Within HSE06, ordered SrS0.8Se0.2 in C2/m is found to have a calculated width of the largest electronic gap close to EF of 3.307 eV and a calculated HOMO-LUMO energy gap ΔEHL of 3.307 eV.
Within r²SCAN, the Zn(Pt) defect in SnPtTi6 in Pm-3 (1 out of 4) is found to have a unit-cell parameter a of 5.124 angstrom, an average distance from the impurity site to the 12 nearest atoms of 2.881 angstrom and a per-atom volume change ΔV/V0 of 0.308 %.
Within r²SCAN, the (100) surface of FrNaH2 in P4/nmm (4.5 Å film) is found to have a surface energy σ of 0.2 J/m2.
ZnCuLa4(110) in P4/mmm (d_slab = 5.2 Å) was studied in HSE12, where its calculated band gap Eg equals 0.0 eV.
The Hf(Nb) defect in Nb4N5 in I4/m (6.25% Hf-doped) was studied in r²SCAN, where its electronic density of states near the Fermi level (within about 0.4 eV) equals 0.207 states/eV per atom.
The neutral V(Se) defect (site 2 of 2) in ordered HfSSe0.5Te0.5 in P1 (relative to the pure elements, supercell of 24 atoms) was studied in optB88-vdW (remark: doubtful: it includes the strain energy of another functional's geometry), where its energy of formation equals 3.8 eV.
Within LDA, BaMg6Zn4 in P-6m2 (remark: doubtful) is found to have an electronic density of states near the Fermi level (within about 0.4 eV) of 0.409 states/eV per atom.
Sn substituting for As in Sc8As3SeS4 in R-3m (1 in 6) was studied in r²SCAN, where its unit-cell parameter a equals 7.598 angstrom, its c lattice constant equals 18.61 angstrom, its average distance from the impurity site to the 6 nearest atoms equals 2.790 angstrom and its per-atom volume change ΔV/V0 equals 1.584 %.
Ni2Y3Si2(100) in Immm (d_slab = 4.0 Å) was studied in r²SCAN, where its surface energy σ equals 1.5 J/m2.
Sr substituting for In in thortveitite-type In2Ge2O7 in C2/m (1 in 6) was studied in DSH, where its calculated width of the largest electronic gap close to EF equals 3.211 eV, its calculated HOMO-LUMO energy gap ΔEHL equals 1.230 eV, its total spin moment ms of the cell equals 1 μB and its largest atomic spin magnetic moment equals 0.340 μB. When undoped In2Ge2O7 (C2/m) is measured, the band gap is 4.43 eV.
trirutile WNbLiO6(100) (d_slab = 9.4 Å) was studied in HSE06, where its calculated band gap Eg equals 4.4 eV.
Within TM, the Mn(Zn) defect in sphalerite (ZnS) (1 out of 16) (remark: doubtful: it includes the strain energy of another functional's geometry) is found to have a substitution energy E_sub of 0.4 eV.
Au2In2BiSb in P-4m2 was studied in r²SCAN+rVV10 (remark: doubtful: it includes the strain energy of another functional's geometry), where its ΔHf equals -0.1 eV/atom.
Within SevenNet-l3i5 (machine-learned potential), the neutral V(Co) defect (next to 6 Co and 8 Ga) in Ga5Co4Rh in P4/mmm (relative to the pure elements, supercell of 40 atoms) is found to have an energy of formation of 0.3 eV.
Within HISS, the Mo(Ru) defect in WC-type RuB (1 out of 18) is found to have an electronic density of states near the Fermi level (within about 0.4 eV) of 0.171 states/eV per atom.
YOBr in P4/nmm was studied in GGA-PBEsol, where its onset of the high-absorption region (α ≥ 10/μm) equals 5.101 eV, its optical reflectivity at a wavelength of 589 nm equals 14.19 %, its n(589 nm) equals 2.209, its extinction coefficient κ (λ = 589 nm) equals 0.000, its n(193 nm) equals 2.480 and its extinction coefficient κ (λ = 193 nm) equals 1.337.